Task: estimate the HSE06 result for MnTa2Se6 (C2/m).
Answer: calculated band gap E<sub>g</sub> 0.00 eV

Q: What does r2SCAN+rVV10 give for rhombohedral Rb<sub>3</sub>LaCl<sub>6</sub> (R-3)?
A: The calculated band gap E<sub>g</sub> is 5.49 eV.